DFT results

When a substrate-free Hf0.5Zr0.5O2 film 8 cation layers thick, cut parallel to the (-101) plane of the monoclinic P21/c crystal (Hf and Zr in alternate planes, 1×2 cell, bare) is calculated with r²SCAN+rVV10 (remark: not checked against measurements), the in-plane polar displacement of cations relative to anions at the film centre (magnitude) is 0.043 Å and the magnitude of the out-of-plane cation off-centering relative to the anions at the slab center is 0.000 Å.